Simulation summary

Compound & System & Functional & Remark & Result \\
\hline
pseudomorphic V film on Ni(110) & 1 ML film & r2SCAN+rVV10 & - & work function 4.08 eV; shortest distance from the first layer to substrate Ni 2.42 Å; Bader charge per atom of the first layer 0.69 e; magnitude of the top layer's Hirshfeld spin moment per atom 1.44 μB; top layer's d-band centre relative to the Fermi level 0.22 eV \\
the reaction Nb(Cp)* → Nb(cyclo[CCHCHCHCH])* + H* on Si-terminated NbSi2(10-12) & - & harmonic transition-state theory on rev-vdW-DF2 & this method missed its lab check on barriers; the barrier may be too low, as DFT didn't follow the whole path & log10 of the forward rate constant in s⁻¹ (200 °C) -2.4; log10 of the forward rate constant in s⁻¹ (300 °C) 0.1; log10 of the forward rate constant in s⁻¹ (400 °C) 2.0; log10 of the backward rate constant in s⁻¹ (300 °C, per site at unit coverages) 1.5 \\
ZrO2 with the monoclinic P21/c structure, Sc acceptors on 6.25% of the cation sublattice, O-site vacancies (1.56%) providing charge compensation & epitaxially strained to the (001) plane of the polar phase at -1% biaxial strain, in its own lowest-energy orientation, single Zr30Sc2O63 SQS & r2SCAN+rVV10 & not checked against measurements & shortest edge of the pseudocubic cell 5.009 Å; middle edge of the pseudocubic cell 5.208 Å; longest edge of the pseudocubic cell 5.326 Å \\
the Σ19 (116)[1-10] symmetric tilt grain boundary in bcc Mo & - & PBEsol & the same calculation in r2SCAN missed its lab check & grain boundary energy 2.120 J/m² \\
bixbyite-structure In2O3(111) surface hydroxylated with 3.4 bridge-bonded OH per nm² & reaction O-H* + In(NMe2)3 → O-In(NMe2)2* + HNMe2 (first ligand exchange), in-plane supercell area 1.78 nm² & r2SCAN+rVV10 & the path is probably at a poor site & length of the new In-O bond in the product 2.14 Å \\
bare W(110) surface & reaction [S]* + Hf(NMe2)4 → NMe2* + [S]Hf(NMe2)3* (Hf(NMe2)4 = tetrakis(dimethylamido)hafnium) at a full inhibitor layer of benzenethiol (bound by PhSH → C6H5* + S* + ½ H2; 2.0 per nm²), in-plane cell area 1.48 nm² & r2SCAN+rVV10 & not checked against measurements & reaction energy (from the separated reactants to the adsorbed products) -0.51 eV; reaction energy (from the separated reactants to the separated products) 3.24 eV \\
NO adsorbed on Co/Si-terminated CoSi2(110) & - & RPBE//rev-vdW-DF2 & the same calculation in rev-vdW-DF2 missed its lab check & adsorption energy (negative if bound) -1.78 eV; formation energy (against NH3(g), H2O(g) and H2(g)) 2.31 eV \\
β-Si3N4(0001) with 6.0 NH2 and 6.0 NH per nm² & O atom (bonded to H and C; accepting an H bond from N, donating an H bond to O) of intact adsorbed hexafluoroacetylacetone (enol), coverage 0.67 per nm² & r2SCAN ΔSCF on r2SCAN+rVV10 geometries & its lab check passed, but had no case like this; at best metastable, as a reacted form is lower & core-level O 1s binding energy (from the vacuum level of the adsorbate-free surface, calibrated to one measured line) 536.02 eV \\
the fcc Cu(111) / MnP-type PdSi(010) junction & listed from the bottom up, matched at 24:4 surface cells, strained by up to 1.4%, each crystal's close-packed rows turned from the last one's by 5° & r2SCAN & an idealized interface & interlayer spacing (between the lower Cu and the upper PdSi) 2.11 Å; shortest Cu-Si distance (between the lower Cu and the upper PdSi) 2.25 Å; shortest Cu-Pd distance (between the lower Cu and the upper PdSi) 2.47 Å \\
P in place of one N atom in the top plane of the N-terminated ε-TaN(10-11) surface & - & BEEF-vdW on rescaled rev-vdW-DF2 geometries & the same calculation in rev-vdW-DF2 missed its lab check on pure metals & substitution energy (P taken from gaseous PH3 minus 3/2 H2, N returned to gaseous NH3 minus 3/2 H2) -0.14 eV; segregation energy (from the like site 4.8 Å deep, negative if this site is favored) -3.01 eV \\
Si(OSiH3)(OH)F–OSiH3 + H2O (aqueous Si–O cleavage, SiO2 cluster model) & associative mechanism in pure water, 3 extra explicit H2O, alternative to the lowest-energy path found & ωB97M-V/C-PCM//B3LYP-D4 & this method missed its lab check & Gibbs energy barrier at 25 °C (largest rise from the reactants or any minimum reached first) 73.9 kJ/mol \\
Cl/Si0.5Ge0.5(100)-(2×1) (two Cl per dimer, one on each atom) & reaction B2H6 → B2H5* + H*, in-plane cell area 1.22 nm² & r2SCAN+rVV10 & one random arrangement of the alloy & length of the new B-Si bond in the product 2.02 Å; length of the new H-Ge bond in the product 1.56 Å \\
amorphous 10:1:1 indium-gallium-zinc oxide & In atom (bonded to 4 O at 1.98 to 2.09 Å), non-defective cell, melt-quench realization 3 & LAK on r2SCAN geometries & such values missed their lab check, which had only other elements; a learned potential made the glass & quadrupole coupling C_Q of ¹¹⁵In -274 MHz \\
Ga(OH)2(H2O)–NHGa(OH)2(H2O) + H2O (aqueous Ga–N cleavage assisted by NH3, GaN cluster model) & 3 additional explicit water molecules, 1 M etchant, hydrolysis & ωB97M-V/C-PCM//B3LYP-D4 & this method missed its lab check; the change with temperature is unreliable; the metal has fewer neighbors than in many solids, so may react far more easily than its film; the metal may hold too few waters; ωB97M-V's barriers on metals are below measured ones; forms with a further bridge, which can be much lower, were left out & log10 of the Eyring rate per bond in s⁻¹ (80 °C, 1 mol/L of etchant) 4.8 \\
gas-phase dissociative ionization e⁻ + Mo(allyl)(CO) → Mo(CO) + allyl⁺ + 2 e⁻ & - & ωB97M-V//ωB97X-D3(BJ) & not checked against measurements; a ground state's spin is unsure & thermochemical threshold energy at 0 K 10.95 eV \\
substitutional Te on the S site in freestanding GaS monolayer & - & HSE06 & such sites, shapes and spins missed their lab check & net spin moment (charge -2) 0.0 μB; distance from the Te atom to its nearest neighbour, Ga (charge -2) 2.63 Å; Bader charge of the Te atom (charge -2) -0.55 e \\